{"formula": "Rb2PtC2", "sg": "P-3m1", "xc": "DFT (r2SCAN)", "high-frequency dielectric constant ε∞": 6.49, "ionic permittivity": 4.99, "optical refractive index": 2.55, "Δn": 1.774, "reflectivity below the band gap": 0.190, "electronic polarizability αe [Å³ per formula unit]": 20.3}
{"formula": "CaPt3O6", "sg": "Cmmm", "xc": "DFT (r2SCAN)", "high-frequency dielectric constant ε∞": 11.0, "ionic permittivity": 4.15, "optical refractive index": 3.31, "Δn": 0.745, "reflectivity below the band gap": 0.288, "electronic polarizability αe [Å³ per formula unit]": 21.8}
{"formula": "GeV3O9", "sg": "Cc", "xc": "r²SCAN+U and HSE06", "high-frequency dielectric constant ε∞": 4.14, "ionic permittivity": 6.59, "optical refractive index": 2.04, "Δn": 0.073, "reflectivity below the band gap": 0.116, "electronic polarizability αe [Å³ per formula unit]": 23.1}
{"formula": "PrZn3P3", "sg": "P63/mmc", "xc": "hybrid DFT (HSE06)", "high-frequency dielectric constant ε∞": 11.6, "optical refractive index": 3.41, "Δn": 0.083, "reflectivity below the band gap": 0.299, "electronic polarizability αe [Å³ per formula unit]": 26.3}
{"formula": "Ba2Lu2O5", "sg": "P4/mmm", "xc": "hybrid DFT (HSE06)", "high-frequency dielectric constant ε∞": 3.76, "optical refractive index": 1.94, "Δn": 0.022, "reflectivity below the band gap": 0.102, "electronic polarizability αe [Å³ per formula unit]": 17.7}
{"formula": "MgAl2Te3Se", "sg": "P1", "xc": "r²SCAN and r²SCAN+rVV10", "high-frequency dielectric constant ε∞": 6.04, "ionic permittivity": 2.30, "optical refractive index": 2.46, "Δn": 0.051, "reflectivity below the band gap": 0.178, "electronic polarizability αe [Å³ per formula unit]": 31.9}
{"formula": "VCoAs", "sg": "Pnma", "xc": "PBEsol+U", "high-frequency dielectric constant ε∞": 49.0, "ionic permittivity": 13.7, "optical refractive index": 7.00, "Δn": 0.480, "reflectivity below the band gap": 0.563, "electronic polarizability αe [Å³ per formula unit]": 8.81}
{"formula": "Ga2Te2Se", "sg": "Cc", "xc": "r²SCAN and r²SCAN+rVV10", "high-frequency dielectric constant ε∞": 8.19, "ionic permittivity": 3.40, "optical refractive index": 2.86, "Δn": 0.130, "reflectivity below the band gap": 0.232, "electronic polarizability αe [Å³ per formula unit]": 24.8}